crystal  system  theory  ⟨d(Ru–O_sulfuryl)⟩ [Å]  mean ruthenium–oxygen distance for inner-sphere water ligands [Å]  nHB donated to outer-shell waters  hydrogen-bond number NHB (donor: outer waters, acceptor: solute)
aqueous [Ru(HSO4)(H2O)5]⁺  octahedral, singlet, ligand bound by 1 sulfuryl O, protonated at sulfuryl O; ligand, in any protonation state: sulfate  B3LYP-D4/C-PCM with 12 explicit outer waters  2.137  2.145  10  4